Simulation summary

According to DD-r²SCAN, a vacant O site complexed with a La dopant on an Al site in α-Al2O3 (space group R-3c) (spin state with total moment 0 μB for defect charge +2 and 1 μB for defect charge +1, metastable form of the defect at charge +2) (remark: such values missed their lab check) has an emission bandwidth at 0 K for electron capture by a center of charge +2 of 0.70 eV and a luminescence band width at 0 K for capture of a hole by the defect with charge +1 of 0.71 eV.
At the r²SCAN+rVV10 level, a β-Ga2O3 film (C2/m phase, (-201) orientation, free-standing, 6 cation layers) (1 oxygen each replaced by 2 chlorine on each side per 45 Å² cell, 2×1 in-plane supercell, Miller indices from a 12.2×3.0×5.8 Å cell) (remark: not checked against measurements; the k-mesh can miss a band edge) shows an average ionization potential of the two surfaces of 8.54 eV, an average electron affinity (EA) of the top and bottom surfaces of 5.61 eV and a computed E_gap (counting any surface states) of 2.94 eV.
At the BEEF-vdW on rescaled rev-vdW-DF2 geometries level, outdiffusion of oxygen at the ZrSi2(021) surface with Si termination (c < a < b, 9.8 O nm⁻² adsorbed layer with 6 atoms per cell, most weakly bound atom from its lowest-energy site at depth 2.58 to 5.16 Å to its lowest-energy site at depth 0 to 2.58 Å, other atoms of the layer left on the surface) (remark: not checked against measurements) shows an effective barrier for the overall process, ZPE not included of 1.05 eV.
At the r²SCAN with HSE06 band edges level, a B dopant on an O site in Aurivillius-phase SrBi2Ta2O9 (space group Cmc21) (Wyckoff site 8b, coordination number 1 with Ta ligands, mean distance 1.89 Å, optimal growth conditions for this dopant, elemental-referenced chemical potentials -3.26 eV (B) and -2.25 eV (O)) (remark: a lower state may be missing; not checked against measurements) shows a formation energy (charge -3, Fermi level at VBM) of 17.76 eV.
According to B3LYP-D4/C-PCM, IM2 (aqueous Si–O cleavage by OH⁻, Si(OSiH3)F2-OSiH3 cluster model of SiO2) (6 further explicit waters, etchant at 1 mol/L, associative path; at this point: adduct) has a Si–O distance to the leaving group of 1.747 Å.
According to DFT-r2SCAN, an O atom (bonded to 3 In; 2.61 Å from the defect) at an O vacancy (charge 0; the missing O was bonded to 4 In; nearest metals In at 1.5 Å, In at 1.9 Å, In at 2.4 Å, In at 2.6 Å and In at 3.7 Å) in amorphous In-Ga-Zn oxide (In:Ga:Zn = 10:1:1) (remark: such values missed their lab check; a learned potential made the glass; includes a lasting rearrangement of the glass) has a ¹⁷O quadrupole coupling constant (C_Q) of 4.35 MHz and an asymmetry ηQ of the quadrupole coupling tensor of 0.64.
According to PBEsol ΔSCF on r²SCAN+rVV10 geometries, a C atom (bonded to 3 H and N; one of 2 alike) of intact adsorbed SiMe3(NMe2) on bare hexagonal La2O3(0001) (coverage 0.83 per nm²) (remark: not checked against measurements; a little less sure, as it converged slowly) has a C 1s core-level shift relative to C bonded to 3 H and one N in gas-phase SiMe3(NMe2) of -0.77 eV.
According to PBEsol ΔSCF on r²SCAN+rVV10 geometries, a surface Al atom (bonded to 3 N and F; 1.8 Å below the adsorbate-free surface's top heavy atom; one of 2 alike) beside intact adsorbed H2S on AlN(0001) with 3/4 ML of F (1 ML = one per top-layer Al atom) (surface concentration Γ = 1.00 nm⁻²) (remark: its lab check passed, but had no case like this; the slab has an unscreened polarization field; the slab's own field lowers the top's lines by roughly 0.55 eV against the substrate's; its calibration, in a metal, may not carry over; a bond of the surface opens) has a BE(Al 2p3/2) relative to E_vac of the surface prior to adsorption (single-line experimental calibration) of 80.73 eV.
At the DFT-r2SCAN level, an As dopant on an In site in zinc-blende InP (spin-polarized, total moment 0 μB at charge state +2 and 1 μB at charge state +1) (remark: such values missed their lab check) shows an energy released on relaxing charge state +2 from the equilibrium geometry of charge state +1 to its own of 0.23 eV, a dimensionless Huang–Rhys coupling constant S for the defect relaxing in charge state +2 from its charge +1 geometry of 9.3, an effective phonon energy at charge +2, +2/+1 configuration coordinate of 24 meV, an energy released on relaxing charge state +1 from the equilibrium geometry of charge state +2 to its own of 0.25 eV, a dimensionless Huang–Rhys coupling constant S for the defect relaxing in charge state +1 from its charge +2 geometry of 10 and an effective phonon energy at charge +1, +2/+1 configuration coordinate of 23 meV.
At the harmonic transition-state theory on rev-vdW-DF2 level, Ti(N(CH3)2)2(NH3)Cl2* → Ti(N(CH3)2)2(NH3)Cl* + Cl* on TiN(100) (mixed N/Ti termination) (remark: this method missed its lab check on barriers) shows a log10 of the rate constant of the forward reaction in s⁻¹ at 200 °C of 2.0, a log10 of the rate constant of the forward reaction in s⁻¹ at 300 °C of 3.8 and a log10 of the rate constant of the forward reaction in s⁻¹ at 400 °C of 5.0.
At the DD-r²SCAN level, Bi on Si's site next to Se on Si's site in diamond cubic Si (space group Fd-3m) (net spin 0 μB at charge +1 and 1 μB at charge 0) (remark: it has rearranged away from the named sites; such values missed their lab check) shows a photon energy of vertical emission on electron capture at charge +1, if radiative of 0.17 eV, a vertical electron photoionization energy of the defect in charge state 0 of 0.27 eV, an Eem^vert (h⁺ capture, initial q = 0) of 0.88 eV and a vertical hole photoionization energy of the defect in charge state +1 of 0.98 eV.
At the DFT-r2SCAN level, an Ir dopant on a Hf site in HfN (space group Fm-3m) (remark: not checked against measurements) shows an Ir impurity formation energy, referenced to bulk Ir and bulk Hf of 4.71 eV.
At the binary-encounter-Bethe (BEB) theory on G0W0 levels//ωB97X-D3(BJ) level, gaseous Cu(acac)(py) (name: (acetylacetonato)(pyridine)copper) (remark: not checked against measurements) shows an electron-impact ionisation rate coefficient for Maxwellian electrons at kT = 2 eV of 1.4e-15 m³/s, an electron-impact ionisation rate coefficient for Maxwellian electrons at kT = 3 eV of 8.6e-15 m³/s, an electron-impact ionisation rate coefficient for Maxwellian electrons at kT = 5 eV of 4.8e-14 m³/s and an electron-impact ionisation rate coefficient for Maxwellian electrons at kT = 10 eV of 2.3e-13 m³/s.
According to RPBE//rev-vdW-DF2, PF3* → PF2* + F* on the Mo/Si-terminated (110) surface of tetragonal MoSi2 has a forward activation barrier from the adsorbed reactant of 0.87 eV and an energy of the activated complex relative to the reactant in the gas phase of -0.29 eV.
According to HSE06 ΔSCF on r²SCAN+rVV10 geometries, an In atom (in C2H7InNO; bonded to O and N, and to 2 O of the surface) of the adsorbed product of the step O-In(NMe2)2* + H2O → O-In(NMe2)(OH)* + HNMe2 (earlier: In(NMe2)3 monomer binds at O-H and loses NMe2 as HNMe2) on hydroxylated wurtzite ZnO(0001) with a bridging OH density of 5.6 × 10¹⁴ cm⁻² (surface concentration Γ = 0.92 nm⁻²) (remark: not checked against measurements; the slab has an unscreened polarization field; the product may have lower forms) has a core-level In 3d5/2 binding-energy shift (relative to In bonded to 3 N in gaseous In(NMe2)3) of -2.73 eV.
According to ωB97X-D3(BJ), gaseous NbF5(OMe2)⁺ (doublet, in loosely held pieces, cation of: (dimethyl ether)pentafluoroniobium) has a net Hirshfeld charge on the Nb atom of 1.19 e, a minimum Hirshfeld atomic charge q(F) of -0.29 e, a highest Hirshfeld charge on any F atom of -0.19 e, a Hirshfeld spin population on the Nb atom of 0.00 and a per-atom F Hirshfeld spin population of 0.00.